Computed values

Cu occupying a Ru site at the coincidence-site-lattice Σ9 (221)[1-10] symmetric tilt boundary in CsCl-type RuAl, replacing ruthenium 1.3 Å from the grain-boundary plane, one solute atom for every 0.80 nm² by r2SCAN meta-GGA (remark: not checked against measurements) => segregation energy from a substitutional site in bulk RuAl (negative if bound) -0.03 eV
Ti substituting for Ru at the metastable form of the coincidence interface of RuAl(110) with O-terminated α-quartz SiO2(0001), substitutional solute on the Ru sublattice at 2.6 Å from the interfacial plane, 1.26 nm² per solute, 10:6 supercell matching, rotation 0°, in-plane strain in SiO2 of 1.1% and -1% by r2SCAN meta-GGA (remark: not checked against measurements; an idealized interface, with no sites tried inside the SiO2; the partner has distorted; the clean interface may be only metastable; the host has moments that may be an artifact; the interface was relaxed in a higher electronic state) => segregation energy from a substitutional site in bulk RuAl (negative if bound) -2.47 eV
Cl-for-Al substitution at the CSL interface of RuAl(110) and TiN(111) (N-terminated), areal solute density 1/1.64 nm⁻², commensurate 13:21 surface cells, θ = 11.3°, ε(TiN) = 1.7%, -1.2% by GGA-PBEsol (remark: not checked against measurements; an idealized interface, with no sites tried inside the TiN) => segregation energy from a substitutional site in bulk RuAl (negative if bound) (most stable site) -1.09 eV